## bare TiN(100) slab, reaction MoCl5 → MoCl4* + Cl* at a full inhibitor layer of benzaldehyde (bound by benzaldehyde → benzaldehyde*; 2.2 per nm²), less one molecule per cell,, at a gas pressure of 10 Pa, in a 1.78 nm² simulation cell
transition-state theory on r2SCAN+rVV10 results
remark: not checked against measurements; an unconfirmed saddle; its electronic state is in doubt; other bonds change too; the inhibitors move aside, over an unknown barrier; with estimated vibrations
log10 of the rate constant of the reverse reaction in s⁻¹ at 400 °C: 6.9

## bare W(110), reaction Hf(NMe2)4 → C8H23HfN4* + H* (by C-H scission; Hf(NMe2)4 = tetrakis(dimethylamido)hafnium) at a full inhibitor layer of butylsilane (bound by SiH3(nBu) → SiC4H11* + ½ H2; 4.7 per nm²), 1.48 nm² cell, gas at 10 Pa
transition-state theory on rev-vdW-DF2//r2SCAN+rVV10 results
remark: not checked against measurements; a product has no bond to the surface, and might desorb; with estimated vibrations
log10 of the rate constant of the reverse reaction in s⁻¹ at 250 °C: 2.5